Simulation summary

1. hexagonal lanthanum oxide (space group P-3m1), (F_O–Hf_La) defect complex, charge -1, spin 1/2, on the O site with 6 La at a mean 2.73 Å, about C1 symmetry, nucleus: La with 6 O at 2.35 to 2.91 Å and 1 F at 2.76 Å, with the most spin: DFT-HSE06 (remark: the cell is far too small for this state; the isotropic part lacks core polarization) principal ¹³⁹La hyperfine coupling of smallest magnitude 29.5 MHz, intermediate-magnitude principal value of the HFC tensor A(¹³⁹La) 29.8 MHz, lanthanum-139 principal hyperfine constant A_zz (largest in magnitude) 55.8 MHz